First-principles data

Compound; Case; Theory; Remark; Overall reaction energy per atom removed [eV]
α-PdCl₂(110) surface; reaction Pd* + 2 Cl* + 2 Hacac(g) → Pd vacancy + Pd(acac)2(g) + 2 HCl(g) at a top Pd atom (originally bonded to 4 Cl), cell area 1.55 nm²; r2SCAN+rVV10; this method missed its lab check on which materials etch; 3.82
fluorinated monoclinic HfO2(-111), with 18.3 F per nm²; "reaction Hf* + 4 F* + 2 CH3CN(g) → Hf vacancy + HfF4(CH3CN)2(g) at a top Hf atom (originally bonded to 6 F; already out on the surface, 6.3 Å from its lattice site), in a rebuilt form of the surface, 1.31 nm² cell"; r2SCAN+rVV10; "not checked against measurements; the surface has many rebuilt forms, and lower ones may exist; the surface is metastable, as it has a lower form"; 1.20